Crystal & System & Functional & r$_{min}$(Ba–O_phosphoryl) [Å] & Longest bond from Ba to a ligand phosphoryl O [Å] & Shortest Ba–O(water) distance [Å] & Largest Ba–O$_w$ bond distance [Å] \\
\hline
water-solvated [Ba(C$_2$H$_6$O$_7$P$_2$)(H$_2$O)$_7$] complex & tricapped trigonal prismatic, singlet, ligand bound by 2 phosphoryl O, protonated at alcohol O and phosphoryl O ×2; ligand, in any protonation state: 1-hydroxyethane-1,1-diphosphonate & B3LYP-D4/C-PCM with no outer waters & 2.699 & 2.821 & 2.844 & 2.981 \\